Simulation summary

* In₂Be₁₅Mg₇Te₂₄ [P1, no. 1], carriers: both: HSE06 smallest same-k energy spacing of the two uppermost valence bands near the band edge in HSE06 without spin-orbit interaction 1.33 eV